DFT results

At the DFT-PBEsol level, amorphous solid Ni48Al12C40 (formed by rapid cooling of the melt) (remark: some light atoms bonded to each other; not fully relaxed; a learned potential made the glass) shows a representative Al-to-nearest-Al distance of 3.04 Å, a typical separation between each Al atom and its closest C atom of 2.15 Å, a typical separation between each Al atom and its closest Ni atom of 2.39 Å, a representative C-to-nearest-C distance of 1.38 Å, a typical separation between each C atom and its closest Ni atom of 1.90 Å and a representative Ni-to-nearest-Ni distance of 2.43 Å.